According to SCAN, tetragonal Rb10CuAuO4Te2 (space group I4/mmm) has an energy of mixing ΔE_mix (reference states: Rb5CuO2Te and Rb5AuO2Te, both in space group P4/mmm) of 0.571 meV per atom.